With LDA, we obtain for TiSiC2 (P3m1, No. 156) (remark: doubtful: it includes the strain energy of another functional's geometry) a heat of formation of -0.10 eV atom⁻¹. Calculations on BST50 (R3m, No. 160) with PBEsol yield an a-axis length of 5.584 Å, a c of 13.71 Å, a density of 5.605 g cm⁻³, an average nearest-neighbor distance of 2.063 Å, a distance from barium to the closest atom in its first coordination shell of 2.749 Å and a longest Ba bond length in the first coordination shell of 2.845 Å. Calculations on TiMoS3Se (P3m1) (-1.5% uniaxial strain along [11-20]) with PBE+D3(BJ) yield an electronic DOS in a window of about ±0.2 eV centered on the Fermi energy of 0.205 states/eV per atom. Calculations on an isolated sheet of titanium trisulfide with LDA yield an ionization energy of 5.58 eV. Calculations on gallium arsenide (F-43m, No. 216) (constrained to the GaP lattice) with PBE+D3(BJ) yield a Voigt–Reuss–Hill shear modulus of 43.06 GPa, a VRH-averaged elastic modulus E of 114.9 GPa, a C11 of 151.9 GPa, a C12 of 96.71 GPa and a C44 of 58.05 GPa. Experiment gives unstrained GaAs (F-43m) a shear modulus of 46.6 GPa and a Young's modulus of 117 GPa. Experiment gives unstrained GaAs (cubic, F-43m) a C12 of 53.8 GPa (single crystal) and a C44 of 59.2 GPa (single crystal). Experiment gives unstrained GaAs (zinc blende, F-43m) a C11 of 118.8 GPa. With MACE-MPA-0+D3(BJ) (machine-learned potential), we obtain for HfSiC2 (Cm) a V/N of 13.0 Å³ per atom. Calculations on CdMnO2 (R-3m, No. 166) ((0001) biaxial strain, ε = -1.2%) with AM05 yield a ⟨vF⟩ of 2.399 10⁵ m/s and a highest spin moment of any atom of 4.094 μ_B. Calculations on ordered MnSe0.5Te0.5 (P-6m2, No. 187) with PBE yield a net magnetic moment μ of 0.00 μB/atom. With r²SCAN+rVV10, we obtain for Mo4S3Te5 (Pm) (+3% biaxial strain in the (001) plane) an electronic DOS in a window of about ±0.4 eV centered on the Fermi energy of 0.359 states/eV per atom. With SevenNet-l3i5 (machine-learned potential), we obtain for ordered Si0.0625Ge0.9375 (P3m1, No. 156) ((0001) biaxial strain, ε = +1%) a V/N of 23.9 Å³ per atom. Calculations on MgCdZn2Te4 (P3m1) with HSE06@PBE yield a calculated electronic band gap of 1.59 eV. With HSE06, we obtain for InBN2 (C2/m) a calculated electronic band gap of 1.03 eV. With PBE, we obtain for Ti2HfTa2Si5 (R3m, No. 160) a heat of formation of -0.31 eV atom⁻¹. With r²SCAN, we obtain for Nb7NiSi8 (Pm) a heat of formation of -0.52 eV atom⁻¹. Calculations on Cd4Zn2S3Se3 (P3m1, No. 156) ((0001) biaxial strain, ε = -0.75%) with PBE yield a calculated smallest valence-to-conduction band gap at the same k-point of 0.565 eV. With PBEsol, we obtain for rutile germanium dioxide ((001) biaxial strain, ε = +1%) (remark: without LO-TO splitting) an ω_max(Γ) of 799 cm-1. When unstrained GeO2 (rutile, P42/mnm) is measured, the highest zone-centre phonon is 870 cm⁻¹ (B2g Raman). With PET-MAD-S 1.6 (machine-learned potential), we obtain for ordered GaP0.5As0.5 (R3m, No. 160) (R3m-ordered, unlike-pair fraction 38%) a heat of formation of -0.47 eV atom⁻¹. Calculations on PtPdSi2 (Pmc21, No. 26) with MS2 yield a calculated electronic band gap of 0.00 eV. With PBEsol, we obtain for zinc-blende HfC (F-43m) (+2.4% uniaxial strain along [111], other dimensions held) a strain energy of 6.671 meV per atom and a stress along the uniaxial loading direction (positive for tension) of 5.806 GPa. Calculations on ordered AlSe0.5S0.5 (P-6m2, No. 187) (constrained to the Ga2SeS lattice) with GW (G0W0@PBE) yield a calculated smallest valence-to-conduction band gap at the same k-point of 3.150 eV. Calculations on an isolated sheet of As6SSe4Te4 with r²SCAN yield an average nearest-neighbor distance of 2.551 Å, a thickness between the outermost atoms of 6.897 Å, an a-axis length of 6.824 Å, a b of 11.77 Å and an average distance from the As site to its 6 nearest neighbors of 2.831 Å. Calculations on ScTi3C4 (Cmmm, No. 65) ((010) biaxial strain, ε = +1.5%) with PBEsol yield an electronic DOS in a window of about ±0.2 eV centered on the Fermi energy of 0.277 states/eV per atom, a strain energy of 7.360 meV per atom and an average of the two in-plane principal stresses (tension taken as positive) of 7.587 GPa. Calculations on ordered Al0.5In0.5N (P3m1, No. 156) with PBE (remark: doubtful) yield an average electronic part of the relative permittivity of 6.587 and a directionally averaged long-wavelength refractive index of 2.567. With r²SCAN, we obtain for ZrSiC2 (P3m1) a V/N of 13.3 Å³ per atom. Calculations on ordered Ge0.5Si0.5O2 (F-43m, No. 216) (constrained to the ZrSiO4 lattice) with HSE06 yield a calculated smallest valence-to-conduction band gap at the same k-point of 3.071 eV. Calculations on AlGa2N3 (Cc, No. 9) (ε_[100] = -0.5%, uniaxial) with PBE yield a V/N of 11.4 Å³ per atom. With PBE, we obtain for ScAl5N6 (R32) an a-axis length of 5.863 Å, a c of 12.76 Å, a density of 3.462 g cm⁻³ and an average nearest-neighbor distance of 1.932 Å. With LDA, we obtain for cadmium telluride (P63/mmc, No. 194) (remark: doubtful) an electronic DOS in a window of about ±0.2 eV centered on the Fermi energy of 0.210 states/eV per atom. Calculations on Li3PS2Se2 (P-42m, No. 111) (Cmm2-ordered, unlike-pair fraction 57%) with PBE (remark: doubtful: the cells may differ in a second way, such as a distortion that only some of them made, so their differences needn't come from the stated change) yield a density of 2.632 g cm⁻³, an average nearest-neighbor distance of 2.277 Å, an a-axis length of 5.768 Å and a c of 10.39 Å. Calculations on Hf2SnS6 (P-3m1) with PBE yield a conduction-band effective mass of 0.49 m0. With PBEsol, we obtain for MgZnIn4O8 (F-43m) (remark: doubtful) a reciprocal of the direction-averaged inverse hole effective mass of 1.610 m0. With HSE06, we obtain for iron(III) tantalate (C2/m, No. 12) a highest spin moment of any atom of 4.244 μ_B. When FeTaO4 (P42/mnm) is measured, the ordered moment is 2.96 μB (for Fe, 77 K).